Simulation summary

3R-silver cobalt oxide / r²SCAN+rVV10 / formation enthalpy -1.04 eV per atom
Ba3Mn4Ni2P6 in I4/mmm, no. 139 / r²SCAN / volume per atom 20.3 A^3/atom
TlS in C2 / r²SCAN / formation enthalpy -0.30 eV per atom; vs measured: TlS (I4/mcm): formation enthalpy -52.72 kJ/mol (298 K)
RbCu2Br3 in Cmcm / HSEsol / theoretical VBM–CBM gap 3.26 eV
ThCr2Si2-type PrCo2Si2 in I4/mmm, no. 139 / GGA-PBE / formation enthalpy -0.73 eV per atom
CaEuTh2P4 in R-3m, no. 166 / r²SCAN / mass density 6.25 g cm⁻³ / ΔE vs. competing phases 1 meV per atom / cohesive energy (E_coh) 5.37 eV per atom / density of states at the Fermi level 0.40 per eV per atom
K2WO3S in C2/m, no. 12 / HSE / theoretical minimum vertical gap between the valence and conduction bands 4.64 eV
LiIrTe2 in P-3m1 / r²SCAN / formation enthalpy -0.60 eV per atom